DFT results

Within HSE, F on O's site next to N on O's site in α-Al2O3 [R-3c] (charge -1, spin 1/2, about C1 symmetry, nucleus: O with 4 Al at 1.84 to 2.09 Å, 2.09 Å from the atom with the most spin) (remark: this charge is never the stable one) is found to have a principal ¹⁷O hyperfine value (smallest in size) of -58.2 MHz, a principal ¹⁷O hyperfine value (middle in size) of -58.3 MHz, a principal ¹⁷O hyperfine value (largest in size) of -70.1 MHz and a core-polarization part of the isotropic ¹⁷O hyperfine coupling of 1.94 MHz.

A barium–niobium defect pair (Ba_Hf–Nb_Hf) in baddeleyite-type HfO2 (charge -2, spin 1/2, about C1 symmetry, nucleus: O with 1 Nb at 2.06 Å and 2 Hf at 2.07 to 2.13 Å, 2.06 Å from the atom with the most spin) was studied in HSE, where its principal ¹⁷O hyperfine value (smallest in size) equals -4.46 MHz, its principal ¹⁷O hyperfine value (middle in size) equals 6.21 MHz, its principal ¹⁷O hyperfine value (largest in size) equals 7.77 MHz and its core-polarization part of the isotropic ¹⁷O hyperfine coupling equals 1.36 MHz.